* CdHgSeTe [R3m], (11-20) slab, 6.7 Å thick film: GGA-PBEsol specific surface energy 0.24 J/m^2
* Y8ZnAl2 [C2/m], (010) slab, 7.6 Å thick film: HSE (remark: doubtful: it includes the strain energy of another functional's geometry) specific surface energy 1.09 J/m^2
* ZrCo2Al [Fm-3m], (110) surface, 8.5 Å film: SevenNet-l3i5 (machine-learned potential) specific surface energy 1.71 J/m^2
* Pb2Sn2S3Se [R-3m], (10-10) slab, 6.0 Å thick film: GGA-PBEsol specific surface energy 0.40 J/m^2
* RbCO2 [Pbam], (010) surface, 11.3 Å film: r2SCAN+D3(BJ) specific surface energy 1.60 J/m^2
* Cu2InSeS2 [Cc], (010) slab, 17.4 Å thick film: r2SCAN+D3(BJ)-ATM specific surface energy 0.70 J/m^2
* MnPdNiGa [I-4m2], (100) slab, 5.7 Å thick film: GGA-PBEsol specific surface energy 1.88 J/m^2
* Rh3Co4 [R-3m], (11-20) slab, 6.5 Å thick film: r2SCAN+rVV10 specific surface energy 2.66 J/m^2
* BaSr3Cu2 [C2/m], (110) slab, 8.3 Å thick film: PET-OMat-S (machine-learned potential) specific surface energy 0.41 J/m^2
* Mg4Ir2GeSi [P-6m2], (11-20) slab, 8.4 Å thick film: PET-OMat-S (machine-learned potential) specific surface energy 1.17 J/m^2
* MnCo5 [P4/mmm], (101) surface, 7.1 Å film: r²SCAN (remark: doubtful: it includes the strain energy of another functional's geometry) specific surface energy 2.50 J/m^2
* Zr5Se4 [I4/m], (001) slab, 5.4 Å thick film: HSE (remark: doubtful: it includes the strain energy of another functional's geometry) specific surface energy 1.18 J/m^2
* Y2Ge5 [Pmmn], (100) slab, 3.9 Å thick film: GGA-PBEsol specific surface energy 0.97 J/m^2
* GaAlBi2 [R3m], (11-20) slab, 6.7 Å thick film: LDA (remark: doubtful: it includes the strain energy of another functional's geometry) specific surface energy 0.56 J/m^2
* Ta3W4Cr [P4/mmm], (110) slab, 11.1 Å thick film: GGA-PBEsol specific surface energy 3.17 J/m^2
* FrNa2AsS4 [I-42m], (100) slab, 7.2 Å thick film: r2SCAN+D3(BJ) specific surface energy 0.34 J/m^2
* HfPdAgIn [F-43m], (110) slab, 11.6 Å thick film: GGA-PBEsol specific surface energy 1.48 J/m^2
* EuCoGe3 [I4mm], (100) slab, 8.5 Å thick film: MACE-MPA-0 (machine-learned potential) specific surface energy 0.91 J/m^2
* TaFeRhZn [F-43m], (110) surface, 8.5 Å film: MACE-MPA-0 (machine-learned potential) specific surface energy 2.14 J/m^2
* Ca3PdGa3Ge2 [P-62m], (10-10) surface, 6.0 Å film: HSE (remark: doubtful: it includes the strain energy of another functional's geometry) specific surface energy 1.07 J/m^2
* YCuZn [P-62m], (10-10) slab, 6.1 Å thick film: GGA-PBEsol specific surface energy 1.58 J/m^2
* TlCuBiCl6 [C2], (100) slab, 3.5 Å thick film: LDA (remark: doubtful: it includes the strain energy of another functional's geometry) specific surface energy 0.31 J/m^2
* Cs2RbAsF6 [Fm-3m], (110) slab, 10.0 Å thick film: HISS+SOC (remark: doubtful: it includes the strain energy of another functional's geometry) specific surface energy 0.20 J/m^2
* Ti2FeIr [P4/mmm], (110) surface, 8.4 Å film: r²SCAN (remark: doubtful) specific surface energy 2.32 J/m^2